First-principles data

Q: What does MACE-MPA-0 (machine-learned potential) give for ordered In$_{0.75}$Ga$_{0.25}$Te$_{0.5}$S$_{0.5}$ (space group F222) (under 3 GPa pressure)?
A: The volume is 26.5 A^3/atom.

Q: What does CAM-B3LYP give for Ca$_{2}$NiPdO$_{6}$ (space group R-3) (R-3 site ordering, fraction of unlike pairs = 100%)?
A: The calculated band gap E$_{g}$ is 5.85 eV.

Task: estimate the r2SCAN meta-GGA result for Cd3Cu3TeS3Se2 (space group Cm).
Answer: average DOS within approximately ±0.4 eV of the Fermi level 0.515 states/eV per atom

Q: What does PBEsol+DMFT give for MnFe$_{3}$Co$_{3}$Ni (space group P4mm)?
A: The largest persistent d-electron local moment in the paramagnet is 3.377 Bohr magnetons and the largest equal-time local magnetic moment of any d shell is 3.571 Bohr magnetons.

Q: What does HSE06 hybrid DFT give for Ba$_{6}$MgAg (space group I4/mmm)?
A: The formation energy from the elements is -0.05 eV per atom.

Q: What does PBEsol+DMFT give for Tl$_{2}$VCl$_{5}$Br (space group I4mm)?
A: The calculated band gap E$_{g}$ is 0.00 eV.

Q: What does DFT-LDA give for GeSi$_{13}$ (space group Cm) (under 0.5 GPa pressure)?
A: The orientationally averaged effective hole mass (harmonic average) is 0.217 m₀.

Q: What does DFT (PBEsol) give for MnCo$_{4}$Fe$_{4}$ (space group I4/mmm) (remark: doubtful)?
A: The calculated band gap E$_{g}$ is 0.00 eV.